Computed values

At the TASK on r²SCAN geometries level, rutile GeO2 (P42/mnm) with Nb at 2.08% of the Ge positions and a dopant density of 7.5 × 10²⁰ /cm³ (neutral dopants in a periodic supercell, undoped r2SCAN lattice parameters, without SOC) (remark: not checked against measurements) shows a Nb share of the CB edge of 0.2 % and an energy of the minority-spin conduction band edge relative to the majority-spin edge of 0.007 eV.
According to PBEsol on rescaled r²SCAN geometries (VASP), interstitial Li at the intrinsic stacking fault on (111) in InSb (F-43m) (charge +1) (remark: not checked against measurements; uncertain by about 0.005 eV from the potential step across the fault) has a minimum segregation energy over sites in the planar fault, for the side of the polar fault on which the defect has the lower energy, negative if bound to the fault of 0.057 eV and a minimum segregation energy over sites near the planar fault, for the side of the polar fault on which the defect has the lower energy, negative if bound to the fault of -0.006 eV.
According to ωB97M-V with measured sublimation enthalpies, the reaction WCl5(g) + 5/2 HCOOH(g) → W(s) + 5/2 CO2(g) + 5 HCl(g), per W atom deposited (remark: this method missed its lab check) has a ΔH(298 K) of reaction of -0.46 eV.
At the r²SCAN+rVV10 level, the etch step (*Ge)2(*GeH)SiH + HCl(g) → (*Ge)(*GeH)SiHCl + *GeH (HCl breaking the Si-Ge back bond) on Si0.5Ge0.5(100)-(2×1), with one H on each dimer atom (at the Si that starts bonded to H at 1.49, Ge at 2.38, Ge at 2.39 and Ge at 2.45 Å, whose 2.38 Å bond breaks, 1.22 nm² cell) (remark: one random arrangement of the alloy) shows a Si-Cl distance at the transition state (a bond that the reaction forms) of 2.89 Å, a Ge-H distance at the transition state (a bond that the reaction forms) of 1.75 Å, a scissile Cl–H bond length in the transition structure of 1.96 Å, a scissile Si–Ge bond length in the transition structure of 2.83 Å and a lower-bound value of the transition structure's imaginary frequency of 403 cm-1.
At the LAK on r²SCAN geometries level, a Ga atom (bonded to 4 O; to 5 O without the defect; 2.83 Å from the defect) at an O vacancy with one H 3.9 Å away (charge -1; as H on metal; the missing O was bonded to 3 Ga; the metals nearest to the vacant site are Ga at 1.3 Å, Ga at 1.5 Å, Zn at 1.8 Å, Zn at 3.2 Å and Zn at 3.3 Å) in amorphous gallium-zinc oxide (1:1 Ga:Zn) (remark: such values missed their lab check; a learned potential made the glass; metals trap two of the electrons) shows a nuclear quadrupole coupling constant C_Q of ⁷¹Ga of 12.6 MHz.
According to r²SCAN+rVV10, the band of the antisymmetric C-H stretch of CH3 bonded to N (the lower in wavenumber of 2 such; 2 modes per cell) at the reacting site after the step SiMe2(NMe2)2 → SiMe2(NMe2)* + NMe2* on bare α-Al2O3(0001) (1.4 nm² cell) (remark: such values missed their lab check in r2SCAN+rVV10; other bonds also changed, which the equation doesn't show; the product may have lower forms) has an intensity-weighted band centre (harmonic) of 3074 cm-1, an anharmonic wavenumber ν̃_anh (Morse approximation) of 2944 cm-1 and a harmonic frequency with H replaced by D of 2280 cm-1.
At the r²SCAN level, Os dissolved in Au (Fm-3m) (remark: this method missed its lab check on differences between solutes; this route is in doubt) shows an activation energy for vacancy-mediated diffusion at equilibrium, referenced to the most stable site of 1.74 eV.
According to r²SCAN, interstitial O paired with F sitting off-centre in the Co vacancy in Co (Fm-3m) (supercell of 108 sites, pair distance 3.79 Å, 1 shared host neighbour, F with 4 and O with 6 neighbouring Co) has an atomic magnetic moment of fluorine of 0.08 μ_B and an atomic magnetic moment of oxygen of 0.18 μ_B.